First-principles data

Formula; System; Method; Remark; Ru-F bond length in the transition state (breaking bond) [Å]; Bader charge on the adsorbate in the transition state (net) [e]; ZPE correction to Ea,fwd [eV]
Ru(PF3)* decomposition to Ru* + PF3* on Ru(0001) in the presence of 9.8 preadsorbed O per nm²; lateral cell area: 1.02 nm²; rev-vdW-DF2; "the barrier may be too high, as the path starts above the reactants' lowest state; the saddle has no imaginary mode on a rigid slab"; 2.46; 0.64; -0.01